DFT results

| Compound | Symmetry | Case | Functional | Surface energy σ [J/m^2] |
|---|---|---|---|---|
| Y2Ni4AlSi3 | P-4m2 | (103) surface, no spin | DFT-PBEsol | 1.84 |
| Mn5Fe2(010) slab | No. 15 | - | DFT-r2SCAN | 1.98 |
| In4As3Se(213) slab | No. 121 | - | r2SCAN+rVV10 | 0.50 |
| LiSr2ReN4 | P21/m | (101) surface | r2SCAN+rVV10 | 0.86 |
| YTi2N3 | P-3m1 | (10-12) surface | DFT-r2SCAN | 1.17 |
| Mn6CoOs(021) slab | No. 65 | - | DFT-r2SCAN | 2.14 |
| YPd2B2C | I4/mmm | (112) surface | DFT-r2SCAN | 1.31 |
| Nb13In3(312) slab | No. 202 | - | DFT-r2SCAN | 2.25 |
| Ba2TiSnO6(110) slab | No. 225 | - | DFT-r2SCAN | 1.28 |
| orthorhombic CaMnO3(210) slab | - | - | DFT-r2SCAN | 1.56 |
| (XeF2)(N2O4) | No. 2 | (101) facet | r2SCAN+rVV10 | 0.13 |
| Y2HgO4(210) slab | No. 227 | - | DFT-r2SCAN | 1.17 |